DFT results

cubic HfO2(111) grown on RbNdO2(0001) | r2SCAN+rVV10 | interfacial work of separation 0.253 J m-2 | shortest nearest-neighbor distance across the interface 3.30 Å | potential step due to the interface dipole 0.816 eV
HfNF (Imma, No. 74) | r²SCAN | net spin moment 0.00 μB per atom
LiF(100) grown on Cs2O(10-14), fit 2 | r2SCAN+rVV10 | interfacial work of separation 0.427 J m-2 | shortest nearest-neighbor distance across the interface 1.92 Å | potential step due to the interface dipole 1.77 eV
Pd/In2AsP(110) stack | r2SCAN with HSE06 band edges (remark: this method failed a lab check: a barrier's change between two contacts on one III–V crystal; this method failed a lab check: a barrier's change between two nitrides or other such compounds on Si or Ge) | n-type Schottky barrier height -0.0178 eV | p-type Schottky barrier height 0.769 eV
TiTaC (Pnma) | r²SCAN | calculated VBM–CBM gap 0.00 eV
WN(10-10)/MgO(100) | r2SCAN+rVV10 with HSE06 band edges (remark: this method failed a lab check: a barrier's change between two metals on one substrate) | n-type Schottky barrier height 3.11 eV | p-type Schottky barrier height 3.58 eV
PbTiO3/CaHfO3, pseudomorphic on GdScO3(001) | a dielectric-dependent hybrid+SOC | valence band offset ΔE_v (positive if lower in the second layer) 1.42 eV | calculated E_g(first layer) 2.42 eV | calculated E_g(second layer) 6.71 eV
Mg2Si(111) grown on Be2C(111) | r2SCAN+rVV10 | interfacial work of separation 0.616 J m-2 | shortest nearest-neighbor distance across the interface 2.52 Å | potential step due to the interface dipole -0.0249 eV